Calculations on TiNb6Al (R-3m) with DFT-PBEsol yield a formation energy per atom of -0.07 eV/atom.
With DFT-PBEsol, we obtain for K2Mo3ReO12 (R-3m) a minimum eigenvalue of the electron-phonon resistivity tensor ρe-ph at 300 K of 8.97 uOhm cm, a maximum-to-minimum directional resistivity ratio of 3.25, a phonon-limited electrical resistivity at 77 K from the Ziman formula of 0.64 uOhm cm, a temperature coefficient of the phonon-limited resistivity at 300 K of 0.525 % per K, a Drude scattering time τ at 300 K of 28.6 fs and a ħω_p (PBEsol) of 3.83 eV.
Calculations on P2O5 (phosphorus(V) oxide) (C2/c, #15) with DFT-r2SCAN yield a volumetric mass density of 3.57 g/cm^3, an energy relative to competing phases of 63 meV/atom and a cohesive energy (E_coh) of 5.03 eV/atom. In the lab, P2O5 (amorphous) shows a density of 2390 kg/m³, or 2.39 g/cm³ (293 K). In the lab, P4O10 (phase not stated) shows a cohesive energy of 1612.8 kcal/mol (crystalline, atomization enthalpy at 298 K, thermochemical enthalpies).
With DFT-r2SCAN, we obtain for the (-211) facet of ScZr2TaO8 (P-1, #2) a surface energy σ of 1.22 J/m^2.
Calculations on Ba2MnTe6 (Amm2, #38) with r2SCAN+rVV10 yield a volumetric mass density of 5.87 g/cm^3, an energy relative to competing phases of 83 meV/atom, a cohesive energy (E_coh) of 3.56 eV/atom and a DOS at EF of 0.16 per eV per atom.
Calculations on BaTiO(BO3)F (P6_3, #173) with DFT-r2SCAN yield a volumetric mass density of 4.52 g/cm^3, an energy relative to competing phases of 60 meV/atom and a cohesive energy (E_coh) of 6.40 eV/atom.
With DFT-r2SCAN, we obtain for the (131) facet of Lu3GeS2 (C2/c, #15) a workfunction of 3.07 eV.
Calculations on MoO2 (molybdenum(IV) oxide) (I4/m, #87) with r2SCAN+U yield a highest magnetic moment on any atom of 1.17 μ_B, a magnetization of 0.53 T and an energetic preference for ferromagnetism over the lowest-lying alternative ordering of 34 meV per magnetic atom.
Calculations on InS (indium(II) sulfide) (P6_3mc, #186) with an independent-particle absorption spectrum (r2SCAN+rVV10, shifted to HSE06's gap) yield a calculated energy of the absorption threshold above the fundamental gap of 0.08 eV, a double refraction for 589 nm light of 0.231 and a RI at 589 nm of 2.77.
Calculations on SbSiTe3 (C2/m, #12) with HSE06+D3 yield a formation energy per atom of -0.11 eV/atom.
Calculations on Na2Hg7 (R-3m, #166) with DFT-r2SCAN yield a shear modulus of 6 GPa and an E of 16 GPa.
Calculations on Bi2Ti2O7 (bismuth pyrotitanate) (Cc, #9) with r2SCANh, of the electrons alone, at long wavelengths yield a refractive index anisotropy (Δn) of 0.039 and an index of refraction of 2.427.